r²SCAN+rVV10 with HSE06 band edges run on CaSb2O6(10-12) grown on 4H SiC(11-20) finished: valence offset (film less substrate) = -3.84 eV, conduction offset (film less substrate) = -2.18 eV
r²SCAN+rVV10 run on Sb(0001) on SiC(110) (zinc blende structure) (remark: this method failed its lab check) finished: work of separation = 1.27 J/m², work of adhesion (at most twice the metal's surface energy) = 0.60 J/m², contact angle = 0 degrees
HSE06 with r²SCAN's spin-orbit shift run on bilayer with ZrNBr on top of ZrSe3 finished: calculated lower sheet's gap = 1.222 eV, calculated upper sheet's gap = 2.579 eV
r²SCAN+rVV10 run on Ti2GaN(0001) grown on BaSrTi2O6(100) [perovskite (110)] finished: shortest distance across = 1.99 Å, interface dipole = 1.14 eV
r²SCAN+rVV10 run on MgAu(110) grown on AlN(10-10) (remark: this method failed a lab check: work of separation) finished: work of separation = 1.57 J/m²
r²SCAN+rVV10 run on Cu2ZnGeSe4(001) grown on c-BN(100) finished: work of separation = 0.65 J/m², shortest distance across = 1.99 Å, interface dipole = -0.09 eV
r²SCAN run on crystalline Tc3Ag–amorphous Al2O3 interface, interfacial oxygen 4.5 nm⁻² (remark: a learned potential made the glass) finished: work function of the parted electrode = 5.148 eV, unrelaxed work of separation = 1.980 J/m²
HSE06 + spin-orbit coupling run on Al0.25Ga0.75N/Al0.4375Ga0.5625N on GaN(0001) (remark: this method failed a lab check: barrier for holes) finished: hole barrier from the first layer into the second = 0.084 eV
r²SCAN+rVV10 with HSE06 band edges run on SrZn2P2(10-11) grown on AlInP2(001) [zincblende (100)] finished: valence offset (film less substrate) = 0.60 eV, conduction offset (film less substrate) = -0.14 eV
r²SCAN run on amorphous SiO2/largely crystalline HfO2 with an oxide layer whose cations are 50% Ga and 50% Ti (remark: a learned potential made the glass) finished: threshold shift = 0.102 V, added thickness = 2.291 Å, energy per cation from its crystalline oxide = 0.195 eV
r²SCAN+rVV10 with HSE06 band edges run on AgI(100) grown on HgCdTe2(001) [zincblende (100)] (remark: not checked against measurements) finished: valence offset (film less substrate) = -0.30 eV, conduction offset (film less substrate) = 1.55 eV
r²SCAN+rVV10 run on HgIn(01-12) grown on RbDyS2(10-14) (remark: this method failed a lab check: work of separation) finished: work of separation = 0.52 J/m²